First-principles data

vdW-DF3-opt1 gives Ca₃Al intermetallic (Pm3̄m, no. 221) (remark: without LO-TO splitting) a highest optical phonon frequency at Γ of 219 1/cm. PET-OMat-S (machine-learned potential) predicts that NbZnPt₂ intermetallic (P4/mmm, no. 123) (remark: without LO-TO splitting) has a highest optical phonon frequency at Γ of 218 1/cm. PET-OMAD-S (machine-learned potential) gives Mo₂Ru₂CoIrSi₆ (Fmm2, no. 42) (remark: without LO-TO splitting) a highest optical phonon frequency at Γ of 379 1/cm. PBEsol gives Zn4SbPN6 (Cm) (remark: without LO-TO splitting) a highest optical phonon frequency at Γ of 891 1/cm. PBEsol gives magnesium sulfide (MgS₂) (Pnnm, no. 58) (remark: without LO-TO splitting) a highest optical phonon frequency at Γ of 497 1/cm. r2SCAN predicts that La₄Pd₂Zn₂BC (I4/mmm, no. 139) (under uniaxial strain of -2.4% in the [100] direction) (remark: without LO-TO splitting) has a highest optical phonon frequency at Γ of 795 1/cm. PBEsol gives VNb₂Rh₃ intermetallic (P4/mmm, no. 123) (fixed TaNb₂Rh₃ cell) (remark: without LO-TO splitting) a highest optical phonon frequency at Γ of 235 1/cm. Stillinger-Weber (force field) predicts that Zn₅S₃SeTe (R3m, no. 160) (remark: without LO-TO splitting) has a highest optical phonon frequency at Γ of 450 1/cm. PBEsol gives Pd5Pt (Cmmm) (remark: without LO-TO splitting) a highest optical phonon frequency at Γ of 226 1/cm. r2SCAN predicts that PbGe₈C (R3m, no. 160) (remark: doubtful: the cell may not be fully relaxed; without LO-TO splitting) has a highest optical phonon frequency at Γ of 613 1/cm. PET-OMat-S (machine-learned potential) predicts that Ga₅P₂As₃ (I4̄m2, no. 119) (remark: without LO-TO splitting) has a highest optical phonon frequency at Γ of 346 1/cm. PET-MAD-S 1.6 (machine-learned potential) predicts that strontium nitride (SrN₆) (Fddd, no. 70) (pressure: 5 GPa) (remark: without LO-TO splitting) has a highest optical phonon frequency at Γ of 2208 1/cm. r2SCAN gives CuZnSn2Sb4 (I-4) (at 4.5 GPa) (remark: without LO-TO splitting) a highest optical phonon frequency at Γ of 236 1/cm. PET-MAD-S 1.6 (machine-learned potential) predicts that MgRuTe (F-43m) (remark: without LO-TO splitting) has a highest optical phonon frequency at Γ of 247 1/cm. r2SCAN+D3(BJ) gives In₃Ga₅Se₅S₃ (P3m1, no. 156) (pressure: 3 GPa) (remark: without LO-TO splitting) a highest optical phonon frequency at Γ of 336 1/cm. GFN1-xTB (tight binding) predicts that GeBi₄Te₇ (P3̄m1, no. 164) (shear strain of +4.5% between the [11̄00] and [0001] directions) (remark: without LO-TO splitting) has a highest optical phonon frequency at Γ of 198 1/cm. PET-OMAD-S (machine-learned potential) predicts that Ca₂AuPd intermetallic (P4/mmm, no. 123) (remark: without LO-TO splitting) has a highest optical phonon frequency at Γ of 206 1/cm. PBEsol predicts that Ta₂WMo₃ intermetallic (Amm2, no. 38) (remark: without LO-TO splitting) has a highest optical phonon frequency at Γ of 249 1/cm. PET-MAD-S 1.6 (machine-learned potential) predicts that ZnTlAlSe₃Te (P1, no. 1) ((001) plane strained biaxially by -1%) (remark: without LO-TO splitting) has a highest optical phonon frequency at Γ of 350 1/cm. PBEsol predicts that gallium aluminum arsenide (Ga₃Al₄As₇) (R3m, no. 160) (remark: without LO-TO splitting) has a highest optical phonon frequency at Γ of 379 1/cm. r2SCAN predicts that Ir2TiAl4 (R-3m) (on the lattice of Ir2CuAl4) (remark: without LO-TO splitting) has a highest optical phonon frequency at Γ of 422 1/cm. PET-OMat-S (machine-learned potential) predicts that Hf₂Sn intermetallic (Cmmm, no. 65) ((100) plane strained biaxially by -1%) (remark: without LO-TO splitting) has a highest optical phonon frequency at Γ of 171 1/cm. PBEsol predicts that In₂GaAsSb₂ (Imm2, no. 44) (remark: without LO-TO splitting) has a highest optical phonon frequency at Γ of 220 1/cm. HSE12 gives Ti3InB (Pm-3m) (remark: without LO-TO splitting) a highest optical phonon frequency at Γ of 711 1/cm. rVV10 gives Zr3SSe5 (P3m1) (at 1 GPa) (remark: without LO-TO splitting) a highest optical phonon frequency at Γ of 301 1/cm. PBEsol predicts that Ru₅Rh₃ intermetallic (Amm2, no. 38) (remark: without LO-TO splitting) has a highest optical phonon frequency at Γ of 253 1/cm. r2SCAN gives cadmium selenide (CdSe) (R3m, no. 160) (remark: without LO-TO splitting) a highest optical phonon frequency at Γ of 198 1/cm. PBEsol gives aluminum gallium oxide (Al₃GaO₄) (P1, no. 1) (under uniaxial strain of +1.2% in the [001] direction) (remark: without LO-TO splitting) a highest optical phonon frequency at Γ of 724 1/cm. PBEsol predicts that Zn2Hg2SeS3 (P1) (remark: without LO-TO splitting) has a highest optical phonon frequency at Γ of 326 1/cm. PBEsol predicts that MnFeZnAl3 (I4/mmm) (on the lattice of MnFeAgAl3) (remark: without LO-TO splitting) has a highest optical phonon frequency at Γ of 367 1/cm. SG4 gives silver aluminum telluride (AgAlTe₂) (P4̄m2, no. 115) (remark: without LO-TO splitting) a highest optical phonon frequency at Γ of 340 1/cm. r2SCAN predicts that In4BAs2PSb2 (Cm) (-0.8% biaxial strain in the (001) plane) (remark: without LO-TO splitting) has a highest optical phonon frequency at Γ of 572 1/cm.